Calculated properties

oxygen vacancy in TaN(001)/a-SiO2/TaN(001) stack with 4.0 extra O atoms per nm², in a-SiO2, 5.8 Å from the outermost atomic plane of the electrode at interface 2, coordinated by 2 Si, 8.0×10¹³ cm⁻² by LAK (remark: one site in one model; unstable Bader basins) → number of electrons transferred from the defect to the electrode (Bader) 0.01
interstitial O in a stack of monoclinic HfO2(010) between Mo(110) electrodes, 6.2 Å from the electrode's outer plane at interface 1, in the monoclinic HfO2, 9.4×10¹³ per cm² by LAK (remark: one site in one model; the defect moves or rebonds away from this site) → number of electrons transferred from the defect to the electrode (Bader) -0.81, Bader effective charge of the O atom (negative = electrons gained) -1.36 e
Al on Si's site in a stack of amorphous HfO2 and amorphous SiO2 between TiN(001) electrodes with 1.7 more O per nm², 2.9 Å from the electrode's outer plane at interface 2 (with the amorphous SiO2), at a site bonded to 4 O, 8.6×10¹³ per cm² by PBEsol (remark: one site in one model) → number of electrons transferred from the defect to the electrode (Bader) -0.35, Bader effective charge of the Al atom (negative = electrons gained) 2.53 e